According to optB86b-vdW, a 2D form of BiTe₂ in C2/m, monoclinic (2-layer stack) has an ionization energy of 4.68 eV. According to HSE, GaKPo₂(100) in I4/mcm, tetragonal (8.7 Å thick film) has an ionization energy of 5.44 eV. According to r²SCAN, the (11-20) surface of CsGaBiH in P3m1 (6.8 Å film) has an ionization energy of 3.72 eV. At the GGA-PBEsol level, Al₂MgGeN₄(100) in I-42m, tetragonal (11.3 Å thick film) shows an ionization energy of 6.02 eV. At the HISS level, RuRb₂I₆(111) in Fm-3m, cubic (12.7 Å thick film) shows an ionization energy of 6.36 eV. At the HISS level, a 2D form of Pt₃Ti₂S₅Se₅ in Cm, monoclinic (2-layer stack) (remark: doubtful: this k-mesh is coarse for a metal) shows an ionization energy of 6.62 eV. At the GGA-PBEsol level, MgRb₂HF₃(100) in Immm, orthorhombic (10.1 Å thick film) shows an ionization energy of 4.61 eV. According to PBEsol+D3(BJ), a 2D form of Sb₂SSeI₂ in Pm, monoclinic (1 monolayer) (remark: doubtful) has an ionization energy of 5.81 eV. At the r²SCAN level, BiHgAs(11-20) in P3m1, trigonal (8.2 Å thick film) shows an ionization energy of 4.63 eV. At the r2SCAN+rVV10 level, Ti₂CeO₆(11-20) in P-31m, trigonal (10.1 Å thick film) shows an ionization energy of 7.35 eV. According to optB88-vdW, HfCu₂Se₂Te(110) in C2/m, monoclinic (7.7 Å thick film) has an ionization energy of 5.45 eV. According to GGA-PBEsol, the (010) surface of CuCdAlTe3 in Cm (4.3 Å film) has an ionization energy of 4.94 eV.